Calculated properties

With HISS, we obtain for cubic FeIr<sub>7</sub> (Fm-3m, No. 225) (at 20 gigapascals) (remark: not the ground state) a degree of spin polarisation around E<sub>F</sub> of -3.48 % and a maximum local spin moment of 3.746 μ_B. With r²SCAN, we obtain for trigonal Au<sub>2</sub>CrO<sub>2</sub> (P-3m1, No. 164) a degree of spin polarisation around E<sub>F</sub> of 85.66 % and a maximum local spin moment of 2.414 μ_B.